Computed values

Q: What does derived from HSE06, and from the study of self-trapping (r2SCAN, with the carrier's self-interaction removed), with any spin-orbit correction give for KAsO3 in P-1?
A: The calculated band gap (including any spin-orbit correction) minus the self-trapped hole level depth is 2.68 eV.

Task: estimate the derived from HSE06, and from the study of self-trapping (r2SCAN, with the carrier's self-interaction removed), with any spin-orbit correction result for CdZnNH2F3 in Pmn21.
Answer: calculated band gap (including any spin-orbit correction) minus the self-trapped hole level depth 1.77 eV

Task: estimate the derived from HSE06, and from the study of self-trapping (r2SCAN+rVV10, with the carrier's self-interaction removed), with any spin-orbit correction result for KNaSbAsF10 in P1.
Answer: calculated band gap (including any spin-orbit correction) minus the self-trapped hole level depth 0.83 eV

Task: estimate the derived from HSE06, and from the study of self-trapping (r2SCAN, with the carrier's self-interaction removed), with any spin-orbit correction result for Na11CuC12O12N12 in C2.
Answer: calculated band gap (including any spin-orbit correction) minus the self-trapped hole level depth 2.28 eV

Task: estimate the derived from HSE06, and from the study of self-trapping (r2SCAN+rVV10, with the carrier's self-interaction removed), with any spin-orbit correction result for Na2Si25C24H15I in P1.
Answer: calculated band gap (including any spin-orbit correction) minus the self-trapped hole level depth 0.79 eV

Task: estimate the derived from HSE06, and from the study of self-trapping (r2SCAN+rVV10, with the carrier's self-interaction removed), with any spin-orbit correction result for Cs2WO3F4 in Cmc21.
Answer: calculated band gap (including any spin-orbit correction) minus the self-trapped hole level depth 1.90 eV

Task: estimate the derived from HSE06, and from the study of self-trapping (r2SCAN, with the carrier's self-interaction removed), with any spin-orbit correction result for RbCsTe2O2F10 in P1.
Answer: calculated band gap (including any spin-orbit correction) minus the self-trapped hole level depth 1.98 eV

Task: estimate the derived from HSE06, and from the study of self-trapping (r2SCAN, with the carrier's self-interaction removed), with any spin-orbit correction result for Rb17Na6InAl8F48 in Fm-3m.
Answer: calculated band gap (including any spin-orbit correction) minus the self-trapped hole level depth 1.65 eV

Task: estimate the derived from HSE06, and from the study of self-trapping (r2SCAN+rVV10, with the carrier's self-interaction removed), with any spin-orbit correction result for In2TeSe4 in I4/m.
Answer: calculated band gap (including any spin-orbit correction) minus the self-trapped hole level depth 1.39 eV

Task: estimate the derived from HSE06, and from the study of self-trapping (r2SCAN, with the carrier's self-interaction removed), with any spin-orbit correction result for RaSr2O6 in P-1.
Answer: calculated band gap (including any spin-orbit correction) minus the self-trapped hole level depth 1.97 eV

Task: estimate the derived from HSE06, and from the study of self-trapping (r2SCAN, with the carrier's self-interaction removed), with any spin-orbit correction result for N4H16KMgZn6In2F21 in P1.
Answer: calculated band gap (including any spin-orbit correction) minus the self-trapped hole level depth 1.50 eV